BiSb3Se2Te4 (Pm)
functional: PBEsol+D3(BJ)
ΔE_mix vs. R-3m Sb2SeTe2 and R-3m Bi2SeTe2: 1.858 meV per atom